crystal  space group  case  theory  remark  result
gallium aluminum antimonide (GaAlSb<sub>2</sub>)  P-4m2, tetragonal  platinum-on-aluminum substitution, ordered alloy  r2SCAN+rVV10  the spin is unsure  N<sub>unpaired</sub> (q = 0) 1; N<sub>unpaired</sub> (q = -2) 1; Pt local moment for q = -2 (PAW sphere) 0.23 Bohr magnetons
Al<sub>4</sub>Sb<sub>3</sub>As  P-43m, cubic  titanium-on-aluminum substitution, ordered alloy  r2SCAN+rVV10  the spin is unsure  N<sub>unpaired</sub> (q = +1) 0.0; N<sub>unpaired</sub> (q = 0) 1; N<sub>unpaired</sub> (q = -1) 2; Ti local moment for q = 0 (PAW sphere) 0.94 Bohr magnetons; Ti local moment for q = -1 (PAW sphere) 1.52 Bohr magnetons
cubic Sc<sub>2</sub>O<sub>3</sub>  Ia-3, cubic  platinum in an interstitial position  r2SCAN  the spin is unsure; a lower state may be missing; the guest may have taken a host atom's site  N<sub>unpaired</sub> (q = -2) 0.0
zinc blende ZnSe  F-43m, cubic  bismuth-on-zinc substitution  r2SCAN  -  N<sub>unpaired</sub> (q = +1) 0.0; N<sub>unpaired</sub> (q = 0) 1
hafnium zirconium oxide (HfZrO<sub>4</sub>)  P2<sub>1</sub>, monoclinic  silver in an interstitial position, ordered alloy  r2SCAN  the spin is unsure; a lower state may be missing  N<sub>unpaired</sub> (q = +3) 0.0; N<sub>unpaired</sub> (q = +2) 1; N<sub>unpaired</sub> (q = +1) 0.0; Ag local moment for q = +2 (PAW sphere) 0.35 Bohr magnetons
monoclinic As2Se3  P21/c  Co on As's site, on the 4e site with 3 Se neighbours at a mean 2.42 Å  r2SCAN+rVV10  -  N<sub>unpaired</sub> (q = -1) 3; Co local moment for q = -1 (PAW sphere) 2.32 Bohr magnetons
α-MoO<sub>3</sub>  -  tungsten in an interstitial position  r2SCAN+rVV10  the spin is unsure; a lower state may be missing  N<sub>unpaired</sub> (q = +6) 0.0; N<sub>unpaired</sub> (q = +5) 1; N<sub>unpaired</sub> (q = +4) 0.0; N<sub>unpaired</sub> (q = +3) 1; N<sub>unpaired</sub> (q = +1) 3; N<sub>unpaired</sub> (q = 0) 0.0
zinc-blende GaP  F-43m  Ag on Ga's site  r2SCAN  the spin is unsure  N<sub>unpaired</sub> (q = 0) 2; N<sub>unpaired</sub> (q = -1) 1; N<sub>unpaired</sub> (q = -2) 0.0; Ag local moment for q = 0 (PAW sphere) 0.23 Bohr magnetons